Calculated properties

At the HSE level, Cu2AuSiS4(100) in I-42m, No. 121 (film thickness 13.4 Å) shows a calculated energy gap of 0.00 eV.
At the GGA-PBEsol level, the (100) surface of FePt2Ni intermetallic in I-4m2, No. 119 (film thickness 7.4 Å) shows a surface energy per unit area of 2.40 J/m².
According to HSE, substitutional Cl (Cl_Si) (site 1 of 3) in open-framework Si (Si24) (1/60 substitution) has a calculated E_gap (HOMO-LUMO) of 0.000 eV.
At the GGA-PBEsol level, the (11-20) surface of molybdenum carbide (Mo4C3) in R3m, No. 160 (film thickness 6.0 Å) shows a surface energy per unit area of 2.90 J/m².
According to M06-HF, calcium niobium vanadium oxide (CaNbVO6) in Cm, No. 8 (remark: doubtful: the cells may differ in a second way, such as a distortion that only some of them made, so their differences needn't come from the stated change) has a calculated energy gap of 11.20 eV.
According to GGA-PBEsol, the (10-10) surface of KBaBi intermetallic in P6_3/mmc, No. 194 (film thickness 10.5 Å) has an E_vac − E_F of 3.35 eV.
According to HSE, the (001) surface of strontium iridium silicide (SrIrSi) in P2_13, No. 198 (film thickness 12.9 Å) (remark: doubtful: it includes the strain energy of another functional's geometry) has a surface energy per unit area of 0.94 J/m².
According to GW (G0W0@r2SCAN), Cs2TeCl4Br2(100) in I4/mmm, No. 139 (film thickness 7.5 Å) has a calculated direct band gap of 5.428 eV.